Calculated properties

* orthorhombic Zr₂SnGeO₈ (space group Cmm2): DFT (PBEsol) electron effective mass 0.63 m_e
* trigonal Sn₃SSe₅ (space group P3m1), -1.5% uniaxial strain along [0001]: DFT-LDA (remark: doubtful: the gap is so narrow that the bands may be inverted) electron effective mass 0.25 m_e
* W2Se3Te (space group P3m1), +2% biaxial strain in the (0001) plane: MS2 electron effective mass 0.46 m_e
* hexagonal AcCl₃ (space group P6₃/m), on the lattice of AcBr3: r2SCAN meta-GGA electron effective mass 1.37 m_e
* rhombohedral Mg₃Zn₄O₇ (space group R3m), -1% biaxial strain in the (11-20) plane: DFT (PBE) electron effective mass 0.24 m_e
* trigonal GaAl₂B₃N₆ (space group P3m1), +3% shear strain between [11-20] and [1-100]: DFT (PBEsol) electron effective mass 0.59 m_e
* PbF4, sheet: DFT (PBE) electron effective mass 1.05 m_e
* hexagonal Mg₃SeTe₂ (space group P-6m2): DFT (PBEsol) electron effective mass 0.34 m_e